Nb2ZrZnO8 [P2] by r2SCAN -> electronic permittivity 5.13, ionic permittivity 27.6, refractive index 2.26, birefringence 0.146, reflectance below the gap 0.150, electronic polarisability 19.3 Å³ per formula unit